First-principles data

formula & symmetry & system & theory & remark & conduction-band effective mass [m_e] \\
\hline
ScBi₂FeO₆ & R3 & (0001) in-plane biaxial strain of +2% & PBE & doubtful & 3.55 \\
AlBNP & P-6m2 & - & r²SCAN+D3(BJ) & - & 0.23 \\
YIn₃N₄ & C2/m & - & PBEsol & - & 0.11 \\
La4O4SSe & P2/m & - & LDA & doubtful & 0.92 \\